GGA-PBEsol predicts that BeCdO2 (I-42d) (at 3 GPa) has a lowest optical phonon at the zone centre (negative if imaginary) of 119.5 cm⁻¹, a mean electronic relative permittivity of 4.732, a long-wavelength refractive index (mean over directions) of 2.175 and a birefringence (extraordinary less ordinary index) of -0.016. PET-MAD-S 1.6 (machine-learned potential) gives SiGe7 (P-4m2) (at 4 GPa) a lowest optical phonon at the zone centre (negative if imaginary) of 66.91 cm⁻¹.